{"compound": "ZrNbMo", "space_group": "Imma", "system": "neutral Mo-on-Zr antisite, 36-atom cell, from the pure elements", "method": "DFT (PBEsol)", "formation energy [eV]": 1.10}
{"compound": "orthorhombic Ba3Mg4Au4", "space_group": "#71", "system": "neutral missing gold atom (v_Au) (next to 3 Ba and 6 Mg), 33-site supercell, all Δμ = 0 relative to the elemental phases", "method": "PET-MAD-S 1.6 (machine-learned potential)", "formation energy [eV]": 2.18}